According to DFT (r2SCAN), As2 La2 Pd1 in No. 194 (+3% biaxial strain parallel to (0001)) has a unit-cell parameter a of 4.531 angstrom, a c-axis length of 14.77 angstrom, a D_calc of 6.754 g/cm3, a mean distance to the closest neighbouring atom of 2.933 angstrom, a minimum first-shell distance around La of 3.145 angstrom and a largest La–ligand distance in the first coordination shell of 3.261 angstrom.